## tetragonal CoPt(101)/orthorhombic dicobalt silicide (001) stack
r²SCAN+rVV10 results
d_min (film–substrate): 2.28 Å

## interface of Sr₀.₅Ca₀.₅SnO₃ with yttrium scandate, strained to SrTiO₃ (001)
a dielectric-dependent hybrid with spin–orbit coupling results
valence band offset Ev(Sr₀.₅Ca₀.₅SnO₃) − Ev(YScO₃): -0.902 eV
calculated band gap of Sr₀.₅Ca₀.₅SnO₃: 4.999 eV
calculated band gap of YScO₃: 6.835 eV

## a-HfSiO₄ with a largely disordered PbPd metal gate, interfacial oxygen 4.5 nm⁻²
r²SCAN with HSE06 band edges results
remark: a learned potential made the glass; doubtful
φBp: 3.457 eV

## Pm-3m LaCd(100) on I-42m Cu2CdSnTe4(001)
r²SCAN+rVV10 with HSE06 band edges results
remark: this method failed a lab check: a barrier's change between two metals on one substrate
φBn: 0.48 eV
φBp: 0.04 eV